Computed values

Calculations on the reaction H2O* + O* → 2 OH* on Rh(111) with RPBE//rev-vdW-DF2 (remark: a lower minimum lies just before the saddle; the top lies below the separated reactants or products) yield an ETS − EIS, with the reactants adsorbed separately as the initial state of 0.46 eV.

Calculations on the reaction hfac* + O* → CF3C(O)CC(CF3)O* + OH* on Ir(211) (hfac: hexafluoroacetylacetonate) with r2SCAN+rVV10//rev-vdW-DF2 (remark: the same calculation in rev-vdW-DF2 missed its lab check; a much lower path may exist) yield an ETS − EIS, with the reactants adsorbed separately as the initial state of 1.85 eV.

With optB88-vdW//rev-vdW-DF2, we obtain for the reaction Al(CH3)2* + RuF5* → Al(CH3)2F* + RuF4* on Ru(0001) (remark: the same calculation in rev-vdW-DF2 missed its lab check; only an estimate, as no saddle converged; a reactant or product has no intact minimum; the top lies below the separated reactants or products) an ETS − EIS, with the reactants adsorbed separately as the initial state of -0.27 eV.

Calculations on the CH3NC(CH3)N* + O* → CH3C(N)NCH2* + OH* step on the (111) surface of Cu with optB88-vdW//rev-vdW-DF2 (remark: the same calculation in rev-vdW-DF2 missed its lab check) yield an ETS − EIS, with the reactants adsorbed separately as the initial state of 0.82 eV.

Calculations on hydrogen abstraction from NH3* by acac*, yielding NH2* and Hacac*, on Mo(111) (Hacac: acetylacetone (enol), acac: acetylacetonate) with r2SCAN+rVV10//rev-vdW-DF2 (remark: the same calculation in rev-vdW-DF2 missed its lab check) yield an ETS − EIS, with the reactants adsorbed separately as the initial state of 1.13 eV.

Calculations on the reaction MoH2Cp2* + H* → MoHCp2* + H2* on Si-terminated Mo3Si(110) with r2SCAN+rVV10//rev-vdW-DF2 (remark: the same calculation in rev-vdW-DF2 missed its lab check) yield an ETS − EIS, with the reactants adsorbed separately as the initial state of 0.27 eV.

With RPBE//rev-vdW-DF2, we obtain for the surface step CoH* + H* → Co* + H2* on the Co(0001) surface (remark: probably too high; only an estimate, as no saddle converged) an ETS − EIS, with the reactants adsorbed separately as the initial state of 0.80 eV.

Calculations on the reaction Ru(Me-amd)* + H* → Ru* + HMe-amd* on Ru/Si-terminated CsCl-type RuSi(110) (HMe-amd: N,N'-dimethylacetamidine, Me-amd: N,N'-dimethylacetamidinate) with RPBE//rev-vdW-DF2 (remark: only an estimate, as no saddle converged) yield an ETS − EIS, with the reactants adsorbed separately as the initial state of 1.47 eV.